DFT results

Q: What does r²SCAN+U give for Sr₄CrTaO₈ [Cmmm] (calculated at 300 K)?
A: The wavenumber below which vibrational modes carry 50% of the heat current is 65 cm-1 and the wavenumber below which vibrational modes carry 90% of the heat current is 349 cm-1.

Task: estimate the r²SCAN result for Ho₂Cu(SO₄)₂(TeO₃)₂ [P-1] (calculated at 300 K).
Answer: wavenumber below which vibrational modes carry 50% of the heat current 46 cm-1 and wavenumber below which vibrational modes carry 90% of the heat current 198 cm-1

Task: estimate the r²SCAN result for PdSnF₆ [P-31c] (calculated at 300 K).
Answer: wavenumber below which vibrational modes carry 50% of the heat current 47 cm-1 and wavenumber below which vibrational modes carry 90% of the heat current 122 cm-1

Task: estimate the r²SCAN result for BaAl₂Sb₂O₇ [R32] (calculated at 600 K).
Answer: wavenumber below which vibrational modes carry 50% of the heat current 45 cm-1 and wavenumber below which vibrational modes carry 90% of the heat current 182 cm-1

Q: What does r²SCAN give for KMgBO3 [P213] (at 300 K)?
A: The wavenumber below which vibrational modes carry 50% of the heat current is 63 cm-1 and the wavenumber below which vibrational modes carry 90% of the heat current is 163 cm-1.

Task: estimate the r²SCAN result for CuMoO4-III [P-1] (at 300 K).
Answer: wavenumber below which vibrational modes carry 50% of the heat current 66 cm-1 and wavenumber below which vibrational modes carry 90% of the heat current 256 cm-1

Q: What does r²SCAN+rVV10 give for Ba₂BiFeS₅ [Pnma] (calculated at 600 K)?
A: The wavenumber below which vibrational modes carry 50% of the heat current is 29 cm-1 and the wavenumber below which vibrational modes carry 90% of the heat current is 73 cm-1.

Q: What does r²SCAN+rVV10 give for MgCdSe2 [P3m1] (at 300 K)?
A: The wavenumber below which vibrational modes carry 50% of the heat current is 38 cm-1 and the wavenumber below which vibrational modes carry 90% of the heat current is 87 cm-1.